Simulation summary

At the PBEsol+D3(BJ) level, a free-standing 2D crystal of In1 S1 (C2/m) (3-layer) shows a VBM depth below vacuum of 5.76 eV.